Computed values

a collision-limit estimate on ωB97M-V//PBE0-D3(BJ) gives the gas-phase reaction AsH2(tBu) → AsH2 + tBu (remark: not checked against measurements) a log10 of an upper bound on the high-pressure rate constant in s⁻¹ (200 °C) of -6.5, a log10 of an upper bound on the high-pressure rate constant in s⁻¹ (300 °C) of -2.0 and a log10 of an upper bound on the high-pressure rate constant in s⁻¹ (400 °C) of 1.1.
a collision-limit estimate on ωB97M-V//PBE0-D3(BJ) predicts that the gas-phase reaction Zr(NEtMe)(OMe)3 → Zr(NEtMe)(OMe)2 + OMe (remark: not checked against measurements) has a log10 of an upper bound on the high-pressure rate constant in s⁻¹ (200 °C) of -32.1, a log10 of an upper bound on the high-pressure rate constant in s⁻¹ (300 °C) of -23.1 and a log10 of an upper bound on the high-pressure rate constant in s⁻¹ (400 °C) of -16.7.
a collision-limit estimate on CCSD(T)//PBE0-D3(BJ) gives the gas-phase reaction AlCl3(NH2Me) → AlCl3 + MeNH2 (remark: not checked against measurements) a log10 of an upper bound on the high-pressure rate constant in s⁻¹ (200 °C) of -1.0, a log10 of an upper bound on the high-pressure rate constant in s⁻¹ (300 °C) of 2.3 and a log10 of an upper bound on the high-pressure rate constant in s⁻¹ (400 °C) of 4.6.
a collision-limit estimate on PBE0-D3(BJ) predicts that the gas-phase reaction SiH3(NHtBu) → SiH3 + NHtBu (remark: not checked against measurements) has a log10 of an upper bound on the high-pressure rate constant in s⁻¹ (200 °C) of -23.5, a log10 of an upper bound on the high-pressure rate constant in s⁻¹ (300 °C) of -16.1 and a log10 of an upper bound on the high-pressure rate constant in s⁻¹ (400 °C) of -10.9.